DFT results

Q: What does r²SCAN give for beta-cobalt pyrophosphate?
A: The net spin moment is 0.5 μB per atom.

Task: estimate the optB86b-vdW result for the PtGaGe (110) surface (F-43m) (6.3 Å thin film).
Answer: WF 4.8 eV

Task: estimate the r²SCAN+SOC result for the neutral Hg_Ca defect in CaHg2 (P6/mmm) (36-atom supercell, Hg-rich conditions) (remark: doubtful: it includes the strain energy of another functional's geometry).
Answer: formation enthalpy 0.2 eV

Q: What does r²SCAN give for a neutral Se vacancy in Sn2Ge2SeTe3 (R3m) (32-atom cell)?
A: The average displacement of first-nearest-neighbor atoms away from the defect site is -0.095 Å and the maximum host-atom displacement is 0.328 Å.

Task: estimate the r²SCAN result for the (100) surface of CaAlSi (I41md) (6.3 Å film).
Answer: calculated band gap Eg 0.0 eV
Experimentally, bulk CaAlSi (phase not stated) has a band gap of 0 eV (a metal, no gap).

Task: estimate the HISS result for Te substituting for S in a sheet of InBiS (1 in 12).
Answer: calculated largest Eg near the Fermi energy 2.199 eV and calculated electronic gap between occupied and empty levels 2.199 eV

Task: estimate the GGA-PBEsol result for the (110) surface of Co4Pt (I4/m) (4.0 Å film).
Answer: calculated band gap Eg 0.0 eV

Q: What does GGA-PBEsol give for the Ti_Hf defect in ordered Hf0.25Zr0.75N (P-6m2) (1 in every 4 substituted)?
A: The D(E) averaged from about 0.4 eV below to about 0.4 eV above EF is 0.275 states/eV per atom.

Q: What does r²SCAN give for Al6SbPAs4 (Cm)?
A: The formation energy from the elements is -0.6 eV atom⁻¹.

Task: estimate the HSE06 result for Ga substituting for B (3-fold site) in TaMn2B4 (Immm) (1 in 20).
Answer: D(E) averaged from about 0.4 eV below to about 0.4 eV above EF 0.207 states/eV per atom, spin polarization near the Fermi level 6.17 %, total magnetization of the cell 26.54 μ_B and maximum spin magnetic moment on a single atom 2.908 μ_B

Q: What does BLYP give for HfTi3C2N2 (P4/mmm)?
A: The D(E) averaged from about 0.4 eV below to about 0.4 eV above EF is 0.332 states/eV per atom.

Q: What does MACE-MPA-0 (machine-learned potential) give for MgNi6As2P2 (Amm2)?
A: The K0 is 142 GPa.

Task: estimate the GGA-PBEsol result for the Ta4Mo5 (110) surface (I4/mmm) (6.8 Å thin film).
Answer: D(E) averaged from about 0.2 eV below to about 0.2 eV above EF 1.039 states/eV per atom

Task: estimate the LDA result for the Ag_Mg defect (site 1 of 3) in Mg3Zr2Ga3 (Pmmm) (1 in every 12 substituted) (remark: doubtful: it includes the strain energy of another functional's geometry).
Answer: ΔE_sub -0.2 eV

Task: estimate the r²SCAN result for LaCu2 (I4_1/amd).
Answer: unit cell dimension a 4.035 Å, unit-cell edge length c 15.38 Å, calculated density 7.056 g/cc, avg. NN distance rNN 2.653 Å and smallest interatomic separation 2.422 Å

Task: estimate the vdW-DF2 result for the Mg2Cd2S3Te (11-20) surface (P3m1) (4.2 Å thin film).
Answer: ionisation energy 6.3 eV